H2 interstitial in amorphous In2O3, averaged over sites neighbouring voids; HISS + transition-state theory with r²SCAN prefactors (remark: a learned potential made the glass; not checked against measurements); log10 k for the minimum-barrier hop of H2 to a new site (k in s⁻¹), q = 0, at 100 °C: 2.7; log10 k for the minimum-barrier hop of H2 to a new site (k in s⁻¹), q = 0, at 250 °C: 5.5; log10 k for the minimum-barrier hop of H2 to a new site (k in s⁻¹), q = 0, at 400 °C: 7.0
molecular H2 at an interstitial site in a-Ga-Zn-O (Ga:Zn atomic ratio 2:1), averaged over sites neighbouring voids; HSE06 + transition-state theory with r²SCAN prefactors (remark: a learned potential made the glass; not checked against measurements); log10 of the per-second rate, lowest barrier, for H2 → metal-site H + hydroxyl at charge 0 and 100 °C: 2.4